Calculated properties

Crystal & Symmetry & Functional & Theoretical QP gap at the G0W0 level [eV] \\
\hline
Al5 Ga2 N6 O2 Rb1 & Cmc21 & G0W0 from r2SCAN & 5.15 \\
Sn3GeS8 & R-3m & G0W0 from r2SCAN & 1.85 \\
Li2MgO2 & P-3m1 & G0W0 from r2SCAN & 8.43 \\
ZnGaIO6 & P321 & G0W0 from r2SCAN & 3.49 \\